First-principles data

## rock-salt BaTe
diffusion Monte Carlo on cohesion (with LDA's fixed nodes, against r2SCAN) results
DMC correction to the cohesive energy: 0.05 eV/atom